{"formula": "orthorhombic TiWO4", "sg": "Pnc2, #30", "xc": "PBEsol", "density of states within about 0.4 eV of the Fermi level [states/eV per atom]": 0.642, "energy of mixing from WO2 and TiO2 in the Pbcn structure [meV/atom]": 90.80}
{"formula": "orthorhombic HfTi2N", "sg": "Cmmm, #65", "xc": "mBEEF", "density of states within about 0.4 eV of the Fermi level [states/eV per atom]": 0.514}